{"compound": "ScMg₂Cu", "space_group": "I4/mmm, #139", "system": "spin-orbit: if heavy", "method": "r²SCAN", "resistivity at 300 K of a square wire 8 nm wide in r2SCAN, with any correction for spin-orbit coupling [μΩ cm]": 31.8}
{"compound": "Zr₆ON₂", "space_group": "Pnnm, #58", "method": "r²SCAN", "resistivity at 300 K of a square wire 8 nm wide in r2SCAN, with any correction for spin-orbit coupling [μΩ cm]": 135.6, "Drude lifetime of the electrons at 300 K in r2SCAN, with any correction for spin-orbit coupling [fs]": 6.8, "phonon-limited resistivity at 77 K by Ziman's formula [μΩ cm]": 15.98, "plasma energy in r2SCAN, with any correction for spin-orbit coupling [eV]": 2.25, "rise of the phonon-limited resistivity with temperature at 300 K in r2SCAN, with any correction for spin-orbit coupling [% per K]": 0.399, "ratio of the highest to the lowest resistivity by direction in r2SCAN, with any correction for spin-orbit coupling": 2.04}
{"compound": "BaNiGe", "space_group": "Pnma", "method": "r²SCAN", "resistivity at 300 K of a square wire 8 nm wide in r2SCAN, with any correction for spin-orbit coupling [μΩ cm]": 100.4, "Drude lifetime of the electrons at 300 K in r2SCAN, with any correction for spin-orbit coupling [fs]": 11.1, "phonon-limited resistivity at 77 K by Ziman's formula in r2SCAN, with any correction for spin-orbit coupling [μΩ cm]": 24.96, "plasma energy in r2SCAN, with any correction for spin-orbit coupling [eV]": 1.86, "rise of the phonon-limited resistivity with temperature at 300 K in r2SCAN, with any correction for spin-orbit coupling [% per K]": 0.350, "ratio of the highest to the lowest resistivity by direction in r2SCAN, with any correction for spin-orbit coupling": 2.85}
{"compound": "Sr₄Zn₃Si₅", "space_group": "P6₃/mmc, #194", "system": "spin-orbit: if heavy", "method": "r²SCAN", "resistivity at 300 K of a square wire 8 nm wide in r2SCAN, with any correction for spin-orbit coupling [μΩ cm]": 118.5}